HSE run on fergusonite yttrium niobate (remark: doubtful: it includes the strain energy of another functional's geometry) finished: formation enthalpy = -3.4 eV atom⁻¹
HSE run on CsRbS in R-3m, #166 finished: formation enthalpy = -1.1 eV atom⁻¹
HSE run on MgZn2SSe2 in Cmc21 finished: formation enthalpy = -1.1 eV atom⁻¹
rMS-RPBEl run on Cs2SeF2Cl4 in I4/mmm, #139 finished: formation enthalpy = -1.4 eV atom⁻¹
HSE run on LuTaO4 in I41/a (remark: doubtful: it includes the strain energy of another functional's geometry) finished: formation enthalpy = -3.3 eV atom⁻¹
rVV10 run on Sn3GeSe4 in Pm finished: formation enthalpy = -0.4 eV atom⁻¹
PET-MAD-S 1.6 (machine-learned potential) run on Zn4Sn3GeN8 in P1 finished: formation enthalpy = -0.2 eV atom⁻¹
PET-OMat-S (machine-learned potential) run on AgInGeTe2S2 in C2, #5 finished: formation enthalpy = -0.3 eV atom⁻¹